First-principles data

compound; space group; method; computed band gap [eV]
KMnSe2O8; P-1; HSE06; 3.14
AsTeCl; P3m1; r2SCAN+rVV10; 1.29